First-principles data

Q: What does r2SCAN+SOC give for the (100) surface of HfTi2N in Cmmm (9.1 Å film)?
A: The computed E_gap is 0.00 eV.